DFT results

Crystal; Symmetry; Functional; Remark; Formation energy [eV per atom]; lab value
HfPtSe3Te; P3m1; r²SCAN+D3(BJ); -; -0.97; -
Cl5 Cs4 Tl1; I4; DFT-LDA; doubtful: it includes the strain energy of another functional's geometry; -1.90; -
Au1 Cu5 Ga2; I4/mmm; HSE06 hybrid DFT; doubtful: it includes the strain energy of another functional's geometry; -0.11; -
ordered Hf0.5Ti0.5Al3; P4/mmm; r2SCAN meta-GGA; -; -0.41; -
Ba1 Sc1 Si1; P4/nmm; mBEEF; -; -0.51; -
Ge1 Hf1; Fm-3m; r2SCAN meta-GGA; -; -0.69; -
Al1 Ga2 N5 Y2; R3m; PET-MAD-S 1.6 (machine-learned potential); -; -1.05; -
Au1 O2 Pd1; P63/mmc; DFT (PBEsol); -; 0.11; -
Cr1 Fe1 Mn2 Ta2; C2/m; rVV10; doubtful: it includes the strain energy of another functional's geometry; -0.21; -
Cu8 F6 S1; R-3; PBEsol+D3(BJ); doubtful: it includes the strain energy of another functional's geometry; -0.72; -
Al1 Ca3 Cd1 Mg1; I4/mmm; r²SCAN+SOC; -; -0.22; -
Ga1 Nb1 Ni4; C2/m; BLYP; doubtful: it includes the strain energy of another functional's geometry; -0.19; -
Cd2HgSTe2; Cm; DFT (PBEsol); -; -0.35; -
ordered Ga0.5Al0.5As; Pmm2; DFT (PBEsol); -; -0.37; -
Ge1 Pt1 Si1; Pmn21; HSE06 hybrid DFT; -; -0.45; -
Ru2 Ta2 W1; I4mm; r²SCAN+SOC; -; -0.12; -
ordered Cs0.5K0.5HI2; I422; MS0; -; -0.89; -
LiBiSSe; R3m; MS2; doubtful: it includes the strain energy of another functional's geometry; -0.76; -
Cl2 I1 Na1; P63/mmc; MACE-MPA-0 (machine-learned potential); -; -1.14; -
IrPtCu; P4/nmm; DFT (PBEsol); -; -0.04; -
RuIr2Si2; P-3m1; HSE06 hybrid DFT; -; -0.72; -
SnGe2SiTe8; P-4; DFT (PBEsol); -; 0.01; -
TaAl3; Pm-3m; RPA@r²SCAN; -; -0.17; TaAl3 (I4/mmm): formation enthalpy -95.3 kJ/mol (298 K, Knudsen effusion mass spectrometry)
Ge3 Si2 Sn7; P3m1; LAK; doubtful: it includes the strain energy of another functional's geometry; 0.15; -